Simulation summary

Compound, System, Method, Remark, Result
atomic I adsorbed on Ru(0001) precovered with 1.3 dmbd per nm², "1.59 nm² cell, dmbd: 2,3-dimethylbutadiene", rev-vdW-DF2, this method missed its lab check on clean surfaces, "surface binding energy of the adsorbate, E_b (negative if bound) -3.59 eV"
SiH4 on Cl-precovered Mo(321) (7.2 Cl/nm²), 1.11 nm² cell, RPBE//rev-vdW-DF2, the same calculation in rev-vdW-DF2 missed its lab check on clean surfaces; an adsorbed state may be short-lived; it may split as it lands, "surface binding energy of the adsorbate, E_b (negative if bound) 0.21 eV"
"WF6 adsorbed on Cl-terminated Ge(111), with one Cl on each top Ge atom", "coverage 0.80 per nm², intact", rev-vdW-DF2//r²SCAN+rVV10, not checked against measurements, "adsorption energy, negative when adsorption is favourable -0.17 eV"
O2/SrO-terminated tetragonal SrTiO3(001) (clean), "coverage 0.83 per nm², intact", ωB97M-V//r²SCAN+rVV10, not checked against measurements; the real surface's reconstruction is left out, "adsorption energy, negative when adsorption is favourable -0.05 eV"
"O3 adsorbed on hydroxylated α-Al2O3(1-102), with 4.1 terminal OH and 4.1 bridging OH per nm²", "coverage 0.82 per nm², intact", HSE06-D3//r²SCAN+rVV10, not checked against measurements, "adsorption energy, negative when adsorption is favourable -0.60 eV"
"GaEt3 adsorbed on Si(111), with one Cl on each top Si atom", "coverage 0.87 per nm², intact", rev-vdW-DF2//r²SCAN+rVV10, not checked against measurements, "adsorption energy, negative when adsorption is favourable -0.49 eV"
Rh(MeCp)(chd) adsorbed on Rh(100), "chd: 1,3-cyclohexadiene", optB88-vdW//rev-vdW-DF2, "the same calculation in rev-vdW-DF2 missed its lab check; an adsorbed state has a lower form, perhaps behind a barrier", "surface binding energy of the adsorbate, E_b (negative if bound) -1.73 eV; formation energy, ΔE_form, using solid Rh, CH4 gas and H2 gas as references 11.36 eV"
IrCp(CO)2 adsorbed on Ir(211) precovered with 7.7 O per nm², 1.82 nm² cell, r²SCAN+rVV10//rev-vdW-DF2, the same calculation in rev-vdW-DF2 missed its lab check on clean surfaces; an adsorbed state may be short-lived, "surface binding energy of the adsorbate, E_b (negative if bound) -2.86 eV"
Mo(N(CH3)2)4 adsorbed on Si-terminated tetragonal MoSi2(112) precovered with 4.8 I per nm², 1.65 nm² cell, r²SCAN+rVV10//rev-vdW-DF2, "the same calculation in rev-vdW-DF2 missed its lab check on clean surfaces; includes a transfer of charge that depends on the cell, and is probably overstated", "surface binding energy of the adsorbate, E_b (negative if bound) -1.92 eV"
H2O2 adsorbed on bare In0.5Ga0.5As(110), "coverage 0.69 per nm², intact", RPBE-D3//r²SCAN+rVV10, "the same calculation in r2SCAN+rVV10 missed its lab check; the alloy is an ordered stand-in; at best metastable, as a reacted form is lower in r2SCAN+rVV10", "adsorption energy, negative when adsorption is favourable -0.65 eV"
SiMe4 adsorbed on bare GaN(10-10), "coverage 1.01 per nm², intact", RPBE-D3//r²SCAN+rVV10, not checked against measurements, "adsorption energy, negative when adsorption is favourable -0.63 eV"
InCl3 on clean monoclinic ZrO2(-111), "coverage 0.75 per nm², intact", r²SCAN+rVV10, "not checked against measurements; counts from the monomer, though the vapour can be largely dimers", "adsorption energy, negative when adsorption is favourable -2.98 eV"
CoCl2 adsorbed on Co/Si-terminated CoSi(100) precovered with 5.1 I per nm², 1.17 nm² cell, r²SCAN+rVV10//rev-vdW-DF2, "the same calculation in rev-vdW-DF2 missed its lab check on clean surfaces; the energy of spin polarization is rev-vdW-DF2's; the layer rearranges into a higher form than its reference, and a lower one may exist; the search may have missed a lower arrangement of the layer; the slab's lower magnetic state isn't used", "surface binding energy of the adsorbate, E_b (negative if bound) -1.36 eV; change in E_ads with respect to the pristine surface (positive = less strongly bound) 2.08 eV"
OH on the α-cristobalite SiO2(101) facet with 4.9 NH2 moieties per nm², "coverage 0.61 per nm², intact", ωB97M-V//r²SCAN+rVV10, "not checked against measurements; the surface is metastable, as it has a lower form; at best metastable, as a reacted form is lower in r2SCAN+rVV10", "adsorption energy, negative when adsorption is favourable -0.38 eV"
TiCpCl3 adsorbed on Si-terminated C54-TiSi2(111) precovered with 3.3 (Cp) per nm², 1.82 nm² cell, rev-vdW-DF2, this method missed its lab check on clean surfaces, "surface binding energy of the adsorbate, E_b (negative if bound) -0.65 eV"
pyridine adsorbed on amorphous Ta2O5 with 4.7 OH per nm², "coverage 0.79 per nm², intact", RPBE-D3//r²SCAN+rVV10, "not checked against measurements; distant slab atoms move, so it may depend on the cell's size; one small patch, and a learned potential made the glass; the surface is metastable, as it has a lower form", "adsorption energy, negative when adsorption is favourable -1.36 eV"
NO adsorbed on θ-CuAl2(101) (Al/Cu-terminated), -, optB88-vdW//rev-vdW-DF2, the same calculation in rev-vdW-DF2 missed its lab check, "surface binding energy of the adsorbate, E_b (negative if bound) -3.24 eV; reaction energy to form it from the gases NH3, H2O and H2 0.85 eV"
CH3 adsorbed on Al/Ni-terminated NiAl(110) precovered with 3.7 (Cp) per nm², 1.64 nm² cell, RPBE//rev-vdW-DF2, the same calculation in rev-vdW-DF2 missed its lab check on clean surfaces, "surface binding energy of the adsorbate, E_b (negative if bound) -1.01 eV"
SiH3N(CH3)2* on Si-terminated tetragonal WSi2(112) with W* preadsorbed at 18.5 nm⁻², 1.24 nm² cell, rev-vdW-DF2, this method missed its lab check on clean surfaces; a pose with a barely broken bond is lower; an adsorbed state may be short-lived; it may split as it lands; the layer is metastable, "surface binding energy of the adsorbate, E_b (negative if bound) -3.92 eV"
atomic I adsorbed on Si-terminated NiSi2(111) precovered with 6.9 I per nm², 1.15 nm² cell, rev-vdW-DF2, this method missed its lab check on clean surfaces, "surface binding energy of the adsorbate, E_b (negative if bound) -2.05 eV; change in E_ads with respect to the pristine surface (positive = less strongly bound) 0.47 eV"
"octafluorocyclobutane adsorbed on fluorinated anatase TiO2(101), with 5.2 terminal F and 5.2 bridging F per nm²", "coverage 0.86 per nm², intact", HSE06-D3//r²SCAN+rVV10, not checked against measurements, "adsorption energy, negative when adsorption is favourable -0.29 eV"
"aniline adsorbed on AlN(0001), with OH on three in four of the top Al atoms and H2O on the rest", "coverage 1.00 per nm², intact", ωB97M-V//r²SCAN+rVV10, "not checked against measurements; the slab has an unscreened polarization field; the surface is metastable, as it has a lower form", "adsorption energy, negative when adsorption is favourable -0.68 eV"